Calculated properties

According to r2SCAN meta-GGA, vacancy-mediated migration of Os in TiB<sub>2</sub> [P6/mmm, hexagonal] (on Ti's site, paired with a vacancy of Ti) has a net Bader charge of the Os atom in the transition state of 0.02 e, a magnetic moment of Os at the transition state of 0.17 μB, a defect relaxation volume in the saddle-point configuration of 5.9 Å3, a shortest Os–B separation in the transition-state geometry of 2.03 Å and a shortest Os–Ti separation in the transition-state geometry of 2.38 Å.
According to r2SCAN meta-GGA, Os on Si's site in TiSi [Pnma] has a net Bader charge of osmium of -2.04 e, an Os site moment, m(Os) of 0 μB, a defect relaxation volume of 6.4 Å3, a minimum Os-Si distance of 2.44 Å and a minimum Os-Ti distance of 2.49 Å.
At the r2SCAN meta-GGA level, interstitial Os in W2C [P-31m] shows a net Bader charge of osmium of -0.29 e, an Os site moment, m(Os) of 0 μB, a defect relaxation volume of 15.5 Å3, a minimum Os-C distance of 2.17 Å and a minimum Os-W distance of 2.42 Å.
At the r2SCAN meta-GGA level, Os replacing Co (Os<sub>Co</sub>) in CoSi<sub>2</sub> [Fm-3m, cubic] shows a net Bader charge of osmium of -2.29 e, an Os site moment, m(Os) of 0 μB, a defect relaxation volume of 8.4 Å3 and a minimum Os-Si distance of 2.42 Å.
At the r2SCAN meta-GGA level, vacancy-mediated migration of Os in ScAl [Pm-3m, cubic] (on Al's site, paired with a vacancy of Al) shows a net Bader charge of the Os atom in the transition state of -3.79 e, a magnetic moment of Os at the transition state of 0 μB, a defect relaxation volume in the saddle-point configuration of 0.5 Å3, a shortest Os–Al separation in the transition-state geometry of 2.52 Å and a shortest Os–Sc separation in the transition-state geometry of 2.73 Å.